Calculated properties

Calculations on a single gas-phase pair of neutral Ag and In atoms (lowest electronic state found, relative to the separated-atom limit) with scalar-relativistic Hartree-Fock (remark: not checked against measurements) yield an interatomic potential at 2.4 Å of 0.139 eV.

With rev-vdW-DF2, we obtain for clean NiSi(010) with adsorbed SOCl2, face indexed in Pnma with b the shortest axis (not dissociated, surface concentration 0.89E14 cm-2) (remark: may include a relaxation of the slab itself; the thin slab distorts; the surface is metastable, as it has a lower form; at best metastable, as a reacted form is lower in r2SCAN+rVV10) a shortest O-Si bond length between adsorbate and surface of 1.75 Å.

Calculations on (diisopropylamino)silane adsorbed on bare Cu(111) surface (surface cell area 0.88 nm², p = 10 Pa) with transition-state theory on rev-vdW-DF2//r2SCAN+rVV10 (remark: this method missed its lab check on desorption) yield a log10 θ_mol,eq (fractional, non-reactive) at 250 °C of -7.4.

With RPBE, we obtain for diffusion of the Cu self-interstitial along the (112)[1-10] symmetric tilt grain boundary in θ-CuAl2 (remark: not checked against measurements) a segregation energy referenced to the identical defect in bulk CuAl2 (negative values favor segregation) of -1.07 eV.

Calculations on a Ga atom (neighbours O at 1.81, 1.84, 1.87 and 1.89 Å; nearest metal Zn at 2.84 Å; 4.74 Å from the defect) at an O vacancy (charge +1; the missing O was bonded to 1 Ga and 2 Zn; nearest metals Zn at 1.5 Å, Zn at 1.8 Å, Ga at 2.9 Å, Zn at 3.0 Å and Zn at 3.5 Å) in amorphous Ga-Zn-O with Ga:Zn = 1:5 with LAK on r2SCAN geometries (remark: a learned potential made the glass; it may ionize in a larger cell; this form is never the stable one in HSE06) yield a s-orbital spin population in the atom's PAW sphere of 0.004 electrons, a l = 1 projected spin population in the atom's PAW augmentation sphere of 0.003 electrons and an on-site d spin population (PAW sphere) of 0.001 electrons.

Calculations on an O atom (in C5O5W; bonded to C, and to Ru of the surface; O-C 1.21 Å, O-surface Ru 2.28 Å) of reacted W(CO)6 (split into C5O5W (on Ru) and CO (on Ru)) on pristine Ru(0001) (θ = 0.99 nm⁻²) with r2SCAN on r2SCAN+rVV10 geometries (remark: other products may be lower) yield a Bader charge on O in the ground state of -1.16 e, a Q_Bader of O (final state, incl. core-hole charge) of -0.76 e and a change in adsorbate Bader electron population from the ground state to the core-hole state (overestimates electron transfer) of 0.85.

Calculations on the reaction Mo(CO)6 → Mo(CO)5* + CO* at a full inhibitor layer of benzenethiol (bound by PhSH → C6H5* + S* + ½ H2; 2.0 per nm²) on bare W(110) surface (surface cell area 1.48 nm², p = 10 Pa) with transition-state theory on rev-vdW-DF2//r2SCAN+rVV10 (remark: not checked against measurements; with estimated vibrations) yield a decadic logarithm of the rate coefficient in s⁻¹ for reaction out of the adsorbed state at 250 °C of 1.5.

With r²SCAN, we obtain for an O atom (bonded to 2 In and 1 Ga; to 3 In and 1 Ga without the defect; 3.72 Å from the defect) at an O vacancy (charge +2; the missing O was bonded to 3 In and 1 Zn; nearest metals Zn at 2.1 Å, In at 2.2 Å, In at 2.8 Å, In at 2.9 Å and Ga at 3.1 Å) in amorphous phase of In-Ga-Zn-O with 2:1:1 cation stoichiometry (remark: such values missed their lab check; a learned potential made the glass; includes a lasting rearrangement of the glass) a nuclear quadrupole coupling constant C_Q of ¹⁷O of 4.05 MHz and an asymmetry ηQ of the quadrupole coupling tensor of 0.80.

With r2SCAN on r2SCAN+rVV10 geometries, we obtain for a free-standing (111) film of 5 cation layers cut from polar orthorhombic (Pca21) Hf0.5Zr0.5O2 (polar axis c, Hf and Zr in alternate planes, with 4 H2O taken up on each face per 45 Å² cell) (remark: not checked against measurements; some molecules are loosely bound and turn easily; sensitive to the arrangement of H) a vacuum level (VL) offset of the +P face with respect to the −P face of -1.46 eV.

With r²SCAN, we obtain for a Zn atom (bonded to 4 O; 3.94 Å from the defect) at an O vacancy holding one H (charge -1; as H on metal; the missing O was bonded to 1 In, 2 Ga and 1 Zn; nearest metals Ga at 1.3 Å, In at 1.7 Å, Zn at 2.7 Å, Ga at 3.1 Å and Zn at 3.3 Å) in amorphous phase of In-Ga-Zn-O with 2:1:3 cation stoichiometry (remark: not checked against measurements; a learned potential made the glass; metals trap two of the electrons, and in HSE06 such forms are almost never as stable as charge +1; without the cell's charged background, about 0.2 eV higher per unit of positive charge; with the core hole its sign may differ) a Zn 1s XPS binding energy shift (initial-state approximation) referenced to the mean of all Zn sites in the defect-free film of -0.17 eV and an initial-state Zn 1s core-level binding energy shift relative to the same atom in the defect-free structure of -0.02 eV.

With LDA, we obtain for tetragonal (P42/nmc) ZrO2:Ni with Ni at a cation-site fraction of 3.12% and compensating V_O at an O-site fraction of 1.56% (fully relaxed, single Zr31NiO63 SQS) (remark: not checked against measurements) a one third of the trace of the optical dielectric tensor of 5.65.

With ωB97M-V/C-PCM//B3LYP-D4, we obtain for OH⁻ attack in aqueous solution that breaks the Si–Si bond of SiH-Si at a (111)-type corner of a ten-atom silicon cage passivated with hydrogen (reactants plus 3 explicit H2O, etchant conc. 1 M, direct non-adduct route) (remark: this method missed its lab check) a Gibbs free energy barrier at 25 °C (largest rise from the reactants or any preceding minimum) of 65.2 kJ mol⁻¹ and a log10 of the Eyring rate constant per bond (s⁻¹) at 25 °C and 1 M etchant of 1.4.

With PBE0-D3(BJ)//ωB97X-D3(BJ), we obtain for the reaction C2F5COF(g) + e⁻ → CF2CFO⁻(g) + CF3⁺(g) + e⁻ (parent molecule: pentafluoropropionyl fluoride) (remark: not checked against measurements) an Eth (thermochemical, 0 K) of 10.46 eV.

With r2SCAN on r2SCAN+rVV10 geometries, we obtain for the reaction Si-C + NH3 → Si-NH2 + H-C of one molecule with one Si-C bond in amorphous SiBCN containing 8 atomic percent hydrogen (modeled as Si28B24N54C8H10) (for one representative 1.81 Å Si–C bond, attacked Si coordinated by 2 N and 2 C, leaving C by 2 B and 2 Si, at 81°, 104° and 132° to the breaking bond) (remark: not checked against measurements; the glass is a bond-switching model; this glass's gap and easiest reactions may be those of defects) an energy of the pre-reaction complex relative to the gas-phase molecule and the bare glass of -0.47 eV.

Calculations on Al_C in Ti2CN (I4_1/amd, no. 141) (ordered phase of the alloy) with r²SCAN (remark: not checked against measurements) yield a solution energy of Al relative to bulk Al and diamond of 6.74 eV.

Calculations on P on O's site in wurtzite ZnO (P63mc) (charge -1, atom: Zn with 3 O at 2.00 Å and 1 P at 2.21 Å, 2.2 Å from the defect) with r2SCAN ΔSCF (remark: such values missed their lab check, which had only other elements) yield a Zn 2p core-level shift relative to the perfect crystal of -0.63 eV, an initial-state term of ΔEB(Zn 2p) (defective minus perfect crystal) of -0.03 eV and a final-state contribution to the Zn 2p core-level shift relative to the perfect crystal of -0.60 eV.

With HSE, we obtain for Fe_In in c-In2O3 (lowest-energy configuration for each charge state) (remark: the supercell may bias an open shell's anisotropy; not checked against measurements) a lowest principal value of the defect elastic dipole, q = +2, Fermi energy at the valence-band maximum (expansion positive) of -11.4 eV, an intermediate principal double-force moment of the defect (elastic dipole, positive = expansive), charge +2, Fermi level at the top of the valence band of -11.4 eV and a most positive principal value of the elastic dipole tensor for charge state +2, Fermi level pinned at the VBM (positive for an expansive defect) of -5.1 eV.

Calculations on the gas-phase dissociative ionization e⁻ + Se(OMe)2 → Se(OMe) + OCH3⁺ (rearranged) + 2 e⁻ with r2SCAN-D4//ωB97X-D3(BJ) (remark: not checked against measurements) yield an Eth (thermochemical, 0 K) of 9.68 eV.

With transition-state theory on HSE06-D3(BJ)//r2SCAN+rVV10, we obtain for the reaction O-H* + AlMe3 → O-AlMe2* + CH4 (AlMe3 = trimethylaluminium) at a full inhibitor layer of acetic acid (bound by AcOH + OH* → C2H3O2* + H2O; 5.4 per nm²) on amorphous Al2O3 with 7.2 OH/nm² (surface cell area 1.11 nm², p = 10 Pa) (remark: not checked against measurements; from a constrained structure, not a true saddle; one patch of a glass that a learned potential made; the reference layer relaxed to a lower form; the slab has a lower form; with estimated vibrations) a common logarithm of the net per-site reaction rate in s⁻¹ at 150 °C, competition from other reactions ignored of -3.6, a common logarithm of the net per-site reaction rate in s⁻¹ at 250 °C, competition from other reactions ignored of -2.8 and a common logarithm of the net per-site reaction rate in s⁻¹ at 350 °C, competition from other reactions ignored of -2.6.

With PBE0-D3(BJ)/SMD//B3LYP-D4, we obtain for the reaction SiF(NH2)3 + H3PO4 → NH3 + SiF(NH2)2(OP(O)(OH)2) in water (un-ionized molecules at 1 M in pure water, without explicit solvation) (remark: checked against only a few measurements) a reaction free energy at 25 °C of -51.2 kJ mol⁻¹.

Calculations on solid Zr(C7H14NO)4 (C7H14NO has SMILES CC(C)N=C([O-])C(C)C) (molecular crystal, space group P-1, 4 formula units per primitive cell) with rev-vdW-DF2 (remark: this method missed its lab check on differences between like compounds; this functional's sublimation energies depend on the pseudopotentials) yield an E_sub (no ZPE or thermal corrections) of 158.7 kJ mol⁻¹, an enthalpy of sublimation at 298 K, estimated as the static sublimation energy minus 2RT of 153.8 kJ mol⁻¹, an intermolecular cohesive energy (molecules fixed in their crystal conformation) of 172.8 kJ mol⁻¹ and a conformational energy change from the in-crystal to the relaxed gas-phase geometry of -14.1 kJ mol⁻¹.

With B2GP-PLYP-D3(BJ)//ωB97X-D3(BJ), we obtain for the reaction ZrCl3I(g) → ZrCl2I(g) + Cl(g) (remark: not checked against measurements) a BDE at 0 K of 4.94 eV.

Calculations on AlH2I adsorbed on Al-terminated γ-TiAl(110) with RPBE//rev-vdW-DF2 (remark: the same calculation in rev-vdW-DF2 missed its lab check; a bond is so stretched that an adsorbate may be little more than its pieces) yield an adsorption energy E_ads (negative = bound) of -1.65 eV and a formation energy relative to Al(s), HI(g) and H2(g) of -1.77 eV.

With PBE0-D3(BJ), we obtain for the gas-phase reaction Si(NEtMe)4 → Si(NHMe)(NEtMe)3 + C2H4 a modulus of the imaginary harmonic frequency of the transition structure of 551 1/cm, a d(C-H) of the breaking bond in the transition state of 1.794 Å, a d(N-C) of the breaking bond in the transition state of 1.574 Å and a dTS(N-H), forming bond of 1.109 Å.